Q: What does PET-OMat-S (machine-learned potential) give for Li substituting for Ge (6-fold site) in Sn2Ge3STe4 (space group Cm) (1 in 9)?
A: The ΔE_sub is -1.7 eV.

Q: What does MACE-MPA-0 (machine-learned potential) give for manganese on the magnesium site (site 2 of 3) in Mg₅Sb (space group Cmmm) (1 of 30 replaced)?
A: The ΔE_sub is 0.6 eV.